- TaV3Mn2Os2 in I4mm: RPA@r²SCAN mixing energy relative to Ta2MnOs and V2MnOs in the P4/mmm structure 16.66 meV/atom